Computed values

With DFT-r2SCAN, we obtain for Ru2NbVO8 [Immm] (remark: doubtful) a ΔH$_f$ of -1.97 eV per atom.
With PBE+D3(BJ), we obtain for TiWSe$_4$ [Pmma, orthorhombic] a ΔH$_f$ of -0.72 eV per atom.
With PBE+D3(BJ), we obtain for ZnHg$_3$Cd$_2$Se$_6$ [Cm, monoclinic] a ΔH$_f$ of -0.36 eV per atom.
Calculations on B20 CrSi with DFT (LDA) (remark: doubtful: it includes the strain energy of another functional's geometry) yield a ΔH$_f$ of -0.33 eV per atom. In experiments on CrSi (P213), the formation enthalpy is -53.3 kJ/mol (298 K, Knudsen effusion mass spectrometry).
Calculations on a 2D form of Mo$_2$NbTaO$_{11}$ [R3m, rhombohedral] (1 layer) with PBE+D3(BJ) yield a ΔH$_f$ of -2.30 eV per atom.
With DFT-PBEsol, we obtain for IrPtSi2 [P21/m] a ΔH$_f$ of -0.80 eV per atom.
With DFT-PBE, we obtain for RuZrN$_2$ [R$\bar{3}$m, rhombohedral] a ΔH$_f$ of -0.72 eV per atom.
Calculations on Ba4Se3S5 [P1] with WC yield a ΔH$_f$ of -1.58 eV per atom.